spinel MgTi2O4, manganese at the titanium position, Mn doping level: 6.25% | r2SCAN (remark: doubtful: the cells may differ in a second way, such as a distortion that only some of them made, so their differences needn't come from the stated change) | density of states within about 0.4 eV of the Fermi level: 0.253 states/eV per atom | spin polarisation near the Fermi level: 22.63 %